indium monochloride, 2D sheet / WC / hole mass (harmonic mean over directions): 0.679 m_e
O3 Sn2 Zn1 (C2/m, #12) / DFT (LDA) / calculated band gap: 1.35 eV
As1 Ga1 In3 N3 (P3m1, #156) / PET-OMAD-S (machine-learned potential) / volume: 17.0 Å³ per atom
magnesium telluride (P6<sub>3</sub>mc, #186), +1% uniaxial strain along [11-20] / PET-OMat-S (machine-learned potential) / energy relative to the unstrained cell: 0.293 meV/atom / uniaxial stress, positive in tension: 0.281 GPa
Mg1 O6 Si2 Zn1 (R3, #146) / SevenNet-0+D3(BJ) (machine-learned potential) / elastic constant C44: 62.41 GPa / Poisson's ratio (Hill average): 0.269 / longitudinal speed of sound in a polycrystal: 8.153 km/s / transverse speed of sound in a polycrystal: 4.582 km/s / elastic Debye temperature: 730.7 K
Co1 Cu1 Ni1 (I4mm, #107) / SevenNet-l3i5 (machine-learned potential) (remark: without LO-TO splitting) / top optical phonon: 322 cm⁻¹
N3 Nb1 Ta5 (Cm, #8) / DFT-r2SCAN / shortest distance from Ta to its first shell of neighbours: 2.142 Å / longest distance from Ta to its first shell of neighbours: 2.166 Å
Pb1 Te2 Zn1 (P-6m2, #187) / HSE06@PBE / calculated smallest direct gap: 0.957 eV
Bi1 O6 Sc1 Sn2 (Imm2, #44), at 6 GPa / MACE-MPA-0+D3(BJ) (machine-learned potential) / volume: 14.2 Å³ per atom
Pd3 Sn1 (P-6m2, #187), +2.4% biaxial strain in the (0001) plane / DFT-PBE / density of states within about 0.2 eV of the Fermi level: 0.675 states/eV per atom / mean Fermi velocity: 3.996 10⁵ m/s / energy relative to the unstrained cell: 4.213 meV/atom / mean in-plane stress, positive in tension: 1.554 GPa
zinc-blende GaP (F-43m), +3% shear strain between [110] and [001] / DFT (LDA) / calculated smallest direct gap: 1.528 eV [expt.: unstrained GaP (zincblende, F-43m): smallest direct gap = 2.78 eV (300 K, at zone centre)]
As1 I1 Mo1 (Pnma, #62), at 2 GPa / PBE+D3(BJ) / density of states within about 0.4 eV of the Fermi level: 0.575 states/eV per atom